rev-vdW-DF2 run on reaction Ru(C6H6)(chd)* → Ru(chd)* + C6H6* on Ru(0001) precovered with 7.5 CO per nm², 1.59 nm² cell, chd: 1,3-cyclohexadiene (remark: this method missed its lab check on clean surfaces' barriers; the path may rise further; any barrier to entering the layer is left out; only an estimate, as no saddle converged) finished: energy of the transition state relative to the gas-phase reactant = -1.12 eV